First-principles data

In3AlP3Sb in Pmm2 was studied in r²SCAN, where its frequency of the lowest Γ-point optical mode (negative values denote imaginary frequencies) equals 62.68 cm-1.
Within SOGGA, NaCa2PO in P4/mmm (remark: without LO-TO splitting) is found to have a top zone-centre optical mode of 496 cm-1.
Hf3TaC2N2 in P4/mmm was studied in GGA-PBEsol, where its volume equals 11.5 Å^3/atom.
Within r²SCAN, Pb5S3Se2 in R-3m is found to have a formation energy of -0.69 eV per atom.
MgHg2Zn2S5 in R3m was studied in DSH, where its calculated Eg equals 2.12 eV.
ScGaAl2N4 in P-42m ((001) in-plane biaxial strain of +0.5%) was studied in r2SCAN+rVV10, where its volume equals 11.6 Å^3/atom.
HfZn3Ga3 in R-3m was studied in PET-MAD-S 1.6 (machine-learned potential), where its single-crystal elastic constant C44 equals 36.85 GPa, its Hill-averaged Poisson ratio equals 0.264, its polycrystalline longitudinal sound velocity equals 4.337 km s⁻¹, its transverse elastic wave velocity in the polycrystal equals 2.457 km s⁻¹ and its ΘD (elastic) equals 311.4 K.
CuBO2 in I-42d was studied in GGA-PBEsol, where its volume equals 8.0 Å^3/atom.
Within r²SCAN, Cs2CuPbF6 in Fm-3m is found to have a density of states within about 0.2 eV of the Fermi energy of 0.382 states/eV per atom, a DOS spin polarization near EF of -100 % and a largest on-site spin moment of 0.750 Bohr magnetons.
LiS (lithium disulfide) in P-6m2 was studied in GGA-PBEsol, where its density of states within about 0.2 eV of the Fermi energy equals 0.154 states/eV per atom and its average vF equals 3.037 10⁵ m/s.
MnCrB2 in Amm2 (in the WCrB2 lattice) was studied in r²SCAN, where its total magnetic moment per atom equals 0.74 μB per atom.
Hf2V3Pt in R-3m (uniaxial strain ε = -1.5% along [0001]) was studied in PBEsol+DMFT, where its largest persistent d-electron local moment in the paramagnet equals 0.255 Bohr magnetons, its largest equal-time local magnetic moment of any d shell equals 1.915 Bohr magnetons and its quasiparticle mass enhancement 1/Z equals 1.263.
Within r²SCAN, MgPt2Ga in P4/mmm (remark: doubtful) is found to have an average vF of 10.64 10⁵ m/s.
Within r²SCAN, InGa3AsSb3 in Cm (3 GPa) (remark: without LO-TO splitting) is found to have a top zone-centre optical mode of 190 cm-1.
Within GGA-PBEsol, Sr4SbTe2Cl in I4/mmm ((100) in-plane biaxial strain of -2.4%) is found to have a frequency of the lowest Γ-point optical mode (negative values denote imaginary frequencies) of 32.70 cm-1.
Ca2YZn3 in P4/mmm was studied in r²SCAN, where its volume equals 23.7 Å^3/atom.